Computed values

LDA gives a neutral Ge vacancy (site 4 of 5) in Sn4SiGe5 (space group Cm) (30-atom cell, from the pure elements) an energy of formation of 1.30 eV.

AM05 gives the (100) surface of LaZrSi (space group P4/nmm) (4.3 Å film) a near-Fermi-level density of states (DOS, window half-width ≈ 0.2 eV) of 1.430 states/eV per atom.

HSE06 predicts that La substituting for Zr in C15 ZrCo2 (space group Fd-3m) (1 in 8) has a near-Fermi-level density of states (DOS, window half-width ≈ 0.4 eV) of 0.773 states/eV per atom.

PBE0 gives the Cd_Cu defect in Cs5CuO2Te (space group P4/mmm) (1 out of 4) (remark: doubtful) a net μ_spin per cell of 1 Bohr magnetons.

HSE06 predicts that the Ag_i^0 defect in SrAg7Zn5 (space group C2) (supercell size: 26 atoms, reference: pure elements) (remark: doubtful: it includes the strain energy of another functional's geometry) has an energy of formation of 2.04 eV.

PBEsol gives the Br_Y^0 defect in a sheet of YBr3 (32-atom host supercell) a VBM depth below vacuum of 6.52 eV.

BEEF-vdW predicts that the Cu_Si^0 defect in Sc3Cu4Si2 (space group P-62m) (27-atom host supercell) has a near-Fermi-level density of states (DOS, window half-width ≈ 0.4 eV) of 0.614 states/eV per atom.

PBEsol gives a neutral Nb-on-Mo antisite (next to 6 As) in NbMo3As6 (space group Cm) (30-atom cell, from the pure elements) an energy of formation of -0.29 eV.

GAM predicts that the (010) surface of Zr4Co (space group Ibam) (12.6-Å-thick slab) has an electron work function of 3.29 eV.

PBEsol predicts that a thin (001)-oriented layer of Ba3Ag2Sn2 (~8 Å thick, indexed on the ordered crystal's axes, outermost Sn replaced by Si) has a mean distance to the closest neighbouring atom of 2.811 angstrom, a thickness d from the bottommost to the topmost atom of 5.631 angstrom and a nearest-neighbour separation between a substitutional atom and the host film of 2.386 angstrom.

r2SCAN+rVV10+SOC predicts that the Mo_W defect (site 1 of 3) in NbW3Se6Te2 (space group Pm) (1 out of 6) has a near-Fermi-level density of states (DOS, window half-width ≈ 0.4 eV) of 0.280 states/eV per atom.

LDA gives CdIn2GeN4 (space group I-42m) (remark: doubtful: the gap is so narrow that the bands may be crossed or inverted) a computed band-gap energy of 0.12 eV.

r2SCAN+rVV10 predicts that HfNbMnCo (space group F-43m) has a computed band-gap energy of 0.00 eV.

r2SCAN gives a neutral Rh vacancy in Mg4RhGa (space group I4/mcm) (24-atom cell) a near-Fermi-level density of states (DOS, window half-width ≈ 0.4 eV) of 0.365 states/eV per atom.

LDA predicts that the (100) surface of CsCuSe (space group Cmcm) (5.4-Å-thick slab) (remark: doubtful: it includes the strain energy of another functional's geometry) has a surface energy γ of 0.27 J m⁻².

MACE-MPA-0 (machine-learned potential) gives a neutral S vacancy in AgS2 (space group Pa-3) (24-atom cell, S-rich) an energy of formation of 0.84 eV.